Compound & Symmetry & Case & Method & Remark & Result \\
\hline
MoTiH & Cm, monoclinic & under biaxial strain of -0.8% in the (100) plane & GGA-PBE & - & density of electronic states g(E) within roughly 0.2 eV on either side of the Fermi level 0.745 states/eV per atom; mean Fermi speed 3.434 10⁵ m/s; E(ε) − E(0) 1.565 meV/atom; direction-averaged in-plane stress σ$_{ip}$ (positive for tension) -2.184 GPa \\
SrSiCS & - & two-dimensional crystal & LDA & doubtful & density of electronic states g(E) within roughly 0.2 eV on either side of the Fermi level 0.452 states/eV per atom \\
SnPdAg$_{2}$ & Pmm2, orthorhombic & - & PW91 & - & density of electronic states g(E) within roughly 0.2 eV on either side of the Fermi level 0.365 states/eV per atom \\
NbRuN$_{2}$ & P3m1, trigonal & - & WC & - & density of electronic states g(E) within roughly 0.2 eV on either side of the Fermi level 0.417 states/eV per atom \\
SnGe2Si5 & P3m1 & +1.6% biaxial strain in the (0001) plane, other dimensions held & rev-vdW-DF2 & - & density of electronic states g(E) within roughly 0.2 eV on either side of the Fermi level 0.113 states/eV per atom \\
InGa$_{2}$SbBi$_{2}$ & P3m1, trigonal & - & r2SCAN+D3(BJ) & - & density of electronic states g(E) within roughly 0.2 eV on either side of the Fermi level 0.042 states/eV per atom \\
TiHfGe$_{2}$Si$_{2}$ & C2, monoclinic & uniaxially strained by -1.6% along [001] & SCAN & - & density of electronic states g(E) within roughly 0.2 eV on either side of the Fermi level 0.323 states/eV per atom \\
NiN & F$\bar{4}$3m, cubic & - & GGA-PBE & - & density of electronic states g(E) within roughly 0.2 eV on either side of the Fermi level 0.925 states/eV per atom; mean Fermi speed 4.755 10⁵ m/s; ħω_p (directional average) 7.872 eV; direction-averaged ρλ 4.223 10⁻¹⁶ Ω m² \\
Ti$_{2}$CN & R$\bar{3}$m, rhombohedral & - & GGA-PBE & - & density of electronic states g(E) within roughly 0.2 eV on either side of the Fermi level 0.335 states/eV per atom; mean Fermi speed 5.890 10⁵ m/s \\
Ti7Nb & Im-3m & - & LDA (VWN) & - & density of electronic states g(E) within roughly 0.2 eV on either side of the Fermi level 2.157 states/eV per atom \\
tetragonal Mo2B & I4/mcm & - & WC & - & density of electronic states g(E) within roughly 0.2 eV on either side of the Fermi level 0.715 states/eV per atom \\
RuFe & Cm & - & PBE+rVV10L & doubtful & density of electronic states g(E) within roughly 0.2 eV on either side of the Fermi level 1.451 states/eV per atom \\
Zn2Ge2Se3Te3 & Cm & - & RPBE+D3 & doubtful & density of electronic states g(E) within roughly 0.2 eV on either side of the Fermi level 0.339 states/eV per atom \\
Cr$_{2}$Mo$_{2}$CN$_{3}$ & P3m1, trigonal & - & r²SCAN & doubtful & density of electronic states g(E) within roughly 0.2 eV on either side of the Fermi level 0.447 states/eV per atom \\
ZnCuS$_{2}$ & P3m1, trigonal & under biaxial strain of +1% in the (0001) plane & GGA-PBEsol & - & density of electronic states g(E) within roughly 0.2 eV on either side of the Fermi level 0.467 states/eV per atom; mean Fermi speed 3.966 10⁵ m/s; E(ε) − E(0) 1.688 meV/atom; direction-averaged in-plane stress σ$_{ip}$ (positive for tension) 1.476 GPa \\
WTa & Cmmm, orthorhombic & uniaxially strained by +1.5% along [100] & RPBE & - & density of electronic states g(E) within roughly 0.2 eV on either side of the Fermi level 0.782 states/eV per atom; mean Fermi speed 6.056 10⁵ m/s; E(ε) − E(0) 2.370 meV/atom; stress along the uniaxial loading direction (positive for tension) 3.110 GPa \\
PdAl2 & Fm-3m & - & PW91 & - & density of electronic states g(E) within roughly 0.2 eV on either side of the Fermi level 0.391 states/eV per atom; mean Fermi speed 10.50 10⁵ m/s \\
NiCe$_{2}$Si$_{3}$ & P$\bar{6}$m2, hexagonal & uniaxial ε_[11$\bar{2}$0] = +3%, ε$_{⊥}$ = 0 & GGA-PBEsol & - & density of electronic states g(E) within roughly 0.2 eV on either side of the Fermi level 1.073 states/eV per atom; E(ε) − E(0) 9.101 meV/atom; stress along the uniaxial loading direction (positive for tension) 5.405 GPa \\
CoRhNiAl3 & P4mm & - & GGA-PBEsol & - & density of electronic states g(E) within roughly 0.2 eV on either side of the Fermi level 0.450 states/eV per atom; spin polarisation in the vicinity of the Fermi level 12.04 %; largest on-site spin moment 0.414 Bohr magnetons; ħω_p (directional average) 4.625 eV; Drude plasma frequency for light polarized in the basal plane 4.843 eV; direction-averaged ρλ 12.33 10⁻¹⁶ Ω m² \\
VScTe$_{4}$ & P$\bar{6}$m2, hexagonal & - & PBE+D3(BJ) & - & density of electronic states g(E) within roughly 0.2 eV on either side of the Fermi level 0.543 states/eV per atom; spin polarisation in the vicinity of the Fermi level -4.01 %; largest on-site spin moment 0.921 Bohr magnetons \\
CuOsZr$_{2}$ & P4/mmm, tetragonal & uniaxially strained by -1.6% along [110] & GGA-PBEsol & doubtful: the differences between the cells may be largely numerical noise or rounding & density of electronic states g(E) within roughly 0.2 eV on either side of the Fermi level 0.798 states/eV per atom; mean Fermi speed 3.285 10⁵ m/s \\
rock-salt HfN & Fm-3m & - & LAK & - & density of electronic states g(E) within roughly 0.2 eV on either side of the Fermi level 0.303 states/eV per atom; mean Fermi speed 10.88 10⁵ m/s \\
ordered Ni$_{2}$Si$_{0.5}$Ge$_{0.5}$ & P$\bar{6}$m2, hexagonal & cell parameters taken from Pd$_{4}$SiGe & RPBE & - & density of electronic states g(E) within roughly 0.2 eV on either side of the Fermi level 0.876 states/eV per atom \\
rhombohedral Cr$_{2}$Se$_{3}$ & - & under biaxial strain of +2.4% in the (0001) plane & GGA-PBE & doubtful & density of electronic states g(E) within roughly 0.2 eV on either side of the Fermi level 0.152 states/eV per atom; spin polarisation in the vicinity of the Fermi level 95.49 % \\